Simulation summary

When Zn$_{2}$LaCAs (P4mm) is calculated with PBE, the computed E$_{g}$ is 0.00 eV.
We ran PBEsol on intermetallic AuAg(10$\bar{1}$1) (R$\bar{3}$m) (10.1 Å thick film) and found that its computed E$_{g}$ is 0.00 eV.
We ran PBE on the neutral point defect Sb$_{i}$ in ordered Ga$_{0.5}$Al$_{0.5}$Sb (Cm) (36-atom cell, chemical potentials of the pure elements) (remark: doubtful: it includes the strain energy of another functional's geometry) and found that its defect formation enthalpy ΔH$_{f}$ is 3.20 eV.
We ran PBE on ordered Zr$_{1.5}$Ti$_{0.5}$N(010) (Amm2) (3.8 Å thick film) and found that its nearest-neighbor distance averaged over all atoms is 2.151 Å, its film thickness (nucleus to nucleus) is 2.859 Å and its minimum nearest-neighbour distance is 2.098 Å.
We ran revPBE on intermetallic PtInGa(110) (F$\bar{4}$3m) (10.9 Å thick film) (remark: doubtful: it includes the strain energy of another functional's geometry) and found that its surface formation energy is 0.75 J m-2.
When a sheet of 2H-SnS$_{2}$ (P$\bar{3}$m1) (number of layers: 1) is calculated with PBEsol+D3(BJ), the conduction band minimum below the vacuum level is 5.26 eV. When SnS2 (P-3m1) is measured, the electron affinity is 4.16 eV (single crystal, 300 K, slight surface contamination, possible band bending, XPS and IPES).
We ran r2SCAN on a sheet of ordered MoSe$_{1.75}$S$_{0.25}$ (remark: doubtful) and found that its conduction band minimum below the vacuum level is 3.80 eV.
We ran PBE on Hg4ZnSe5 (R3m) and found that its lattice parameter a is 4.350 Å, its lattice parameter c is 53.51 Å, its volumetric mass density is 7.172 g cm⁻³, its nearest-neighbor distance averaged over all atoms is 2.640 Å and its minimum nearest-neighbour distance is 2.480 Å.
We ran WC on β-Ga$_{2}$O$_{3}$(100) (C2/m) (12.1 Å thick film) and found that its ionization potential is 7.25 eV.
When rock-salt InAs (Fm$\bar{3}$m) is calculated with LDA (remark: doubtful: it includes the strain energy of another functional's geometry), the ΔH$_{f}$ is -0.05 eV per atom. Measurements on InAs (F-43m) find a formation enthalpy of -58.6 kJ/mol, or -0.304 eV/atom (298 K).
We ran MACE-MPA-0 (machine-learned potential) on HfTiGe$_{2}$Si$_{2}$ (F222) and found that its minimum optical phonon frequency ω$_{min}$ at the Γ point (imaginary modes negative) is 102.1 cm⁻¹.
We ran PBE on the point defect Si$_{N}$ in Sc$_{3}$NTe$_{3}$ (P$\bar{6}$2m) (1-in-4 replacement) (remark: doubtful) and found that its average DOS within approximately ±0.4 eV of the Fermi level is 0.363 states/eV per atom.
We ran SevenNet-l3i5 (machine-learned potential) on Sr2HfTiO6 (I4/m) and found that its max. Γ phonon freq. (computed cell) is 797.4 cm⁻¹.
When MoVS$_{4}$ (molybdenum vanadium sulfide) (P$\bar{6}$m2) is calculated with MS2, the average DOS within approximately ±0.4 eV of the Fermi level is 0.172 states/eV per atom, the spin polarization near E$_{F}$ is -32.59 % and the largest atomic spin magnetic moment is 0.839 μ_B.
When the point defect Ba$_{La}$ in LaBC (I4mm) (1-in-8 replacement) is calculated with LAK, the average DOS within approximately ±0.4 eV of the Fermi level is 0.353 states/eV per atom.
When a (100) film of Au5Ag (about 14 Å thick ({111} on the underlying cubic axes), with Zn for the outermost Au) is calculated with PBEsol (remark: doubtful), the average DOS within approximately ±0.2 eV of the Fermi level is 0.362 states/eV per atom.
When the point defect Ge$_{Si}$ in orthorhombic PtSi (x_Ge = 25%) is calculated with PBE, the average DOS within approximately ±0.4 eV of the Fermi level is 0.260 states/eV per atom.
When intermetallic TiCu$_{2}$(001) (Cmcm) (10.9 Å thick film) is calculated with LDA, the surface formation energy is 2.00 J m-2.
We ran PBEsol on Sn2Si2SSe7 (P1) (remark: doubtful: it includes the strain energy of another functional's geometry) and found that its energy of mixing ΔE$_{mix}$ (reference states: Sn$_{4}$SSe$_{7}$ and Si$_{4}$SSe$_{7}$, both in space group C2) is -14.47 meV atom⁻¹.
When the (100) surface of NiAgCu2 (I-4m2) (7.4 Å film) is calculated with PBEsol, the work function is 4.74 eV.
We ran PET-OMat-S (machine-learned potential) on the point defect Sb$_{Zn}$ in Mg$_{2}$ZnO$_{3}$ (magnesium zinc oxide) (P$\bar{3}$m1) (1-in-6 replacement) and found that its energy of substitution is 2.92 eV.
We ran rev-vdW-DF2 on a (110)-oriented surface of ZnTe (zinc telluride) (4.3 Å thick film) and found that its surface formation energy is 0.32 J m-2. Experiment gives it a surface energy of 0.56 J/m² ((110) face, fracture energy, fracture experiments).
We ran rev-vdW-DF2 on the neutral point defect Ta$_{Hf}$ in HfTaNbC$_{3}$ (hafnium tantalum niobium carbide) (P3m1) (24-atom cell, chemical potentials of the pure elements) (remark: doubtful: it includes the strain energy of another functional's geometry) and found that its defect formation enthalpy ΔH$_{f}$ is 0.89 eV.
We ran PBE on Sc$_{10}$InGaN$_{12}$ (scandium indium gallium nitride) (C2/m) and found that its ΔH$_{f}$ is -1.54 eV per atom.